[PBEsol+SOC] As2Fe4Y (P4_2/mnm), (100) surface plane, t_film = 3.6 Å: surface energy γ = 1.88 J/m^2
[HSE] FeH6MgRb2 (P-3m1), (11-20) surface plane, t_film = 9.0 Å: surface energy γ = 0.34 J/m^2